First-principles data

At the r2SCAN+rVV10//rev-vdW-DF2 level, the reaction 6 Al(C2H5)3(g) + 1/2 [ScCl3]2(g) → Al3Sc(s) + 3 Al(C2H5)2Cl(g) + 12 C2H4(g) + 6 H2(g) (remark: this method missed its lab check, putting depositions too far uphill) shows a ΔG_rxn (300 °C, each gas at 1 bar) of -0.47 eV.

At the rev-vdW-DF2 level, the reaction 50/3 CuAl2(s) + [Cu(Me-amd)]2(g) → 8/3 Al4C3(s) + 56/3 CuAl(s) + 4 AlN(s) + 9 H2(g) (Me-amd: N,N'-dimethylacetamidinate) (remark: this method missed its lab check, putting depositions too far uphill) shows a ΔG_rxn (200 °C, each gas at 1 bar) of -20.02 eV, a ΔG_rxn (300 °C, each gas at 1 bar) of -20.63 eV and a ΔG_rxn (400 °C, each gas at 1 bar) of -21.26 eV.